DFT results

| Formula | Space group | Case | Method | net spin moment [μB per atom] | measured |
|---|---|---|---|---|---|
| cobalt blue (CoAl2O4) | - | with the lattice vectors of CoFe2O4 | WC | 0.4 | - |
| As2K2PbV | Ibam | - | DFT (PBE) | 0.2 | - |
| KLaO6Ru2 | P4/mmm | - | DFT-LDA | 0.0 | - |
| Au3Co3Ru2 | P4mm | +2% strain along [100], no Poisson relaxation | DFT (PBEsol) | 0.9 | - |
| Br4FeRb | P4/mmm | - | HSE06 hybrid DFT | 0.0 | - |
| CoCu | P4/nmm | - | DFT (PBEsol) | 0.8 | - |
| Co2IrRh | Cm | uniaxial [010] strain of -2% | TPSS | 0.7 | - |
| AlBi2FeO6 | R3 | uniaxial [0001] strain of +1% | DFT (PBE) | 0.5 | - |
| FeCo2NiB2 | Fmm2 | -3% biaxial strain in the (100) plane | WC | 0.7 | - |
| Ni | Fd-3m | at 4.5 GPa | WC | 0.4 | Ni (Fm-3m) at ambient pressure: saturation moment per atom = 0.606 μB (extrapolated to 0 K) |
| F6FeLiRh | P42nm | - | r2SCAN meta-GGA | 0.4 | - |
| CuO4Zn3 | C2/m | -0.5% equibiaxial strain in (001) | DFT-LDA | 0.1 | - |